Calculations on calcium trisulfide (CaS3) in #41 (-0.75% (001) biaxial strain) with PET-OMAD-S (machine-learned potential) yield an energy relative to the unstrained cell of 0.537 meV/atom and a mean in-plane stress, positive in tension of -0.540 GPa.
Calculations on AgYSeTe in #166 with PBEsol yield a mean electron mass of 0.57 m_e.
Calculations on SnAlTi2 in #119 with r2SCAN (remark: without LO-TO splitting) yield a top optical phonon of 318 cm-1.
Calculations on PbCdSSe in #187 (cell parameters taken from MgPbSSe) with rVV10 yield a lowest optical phonon at the zone centre (negative if imaginary) of 35.69 cm⁻¹.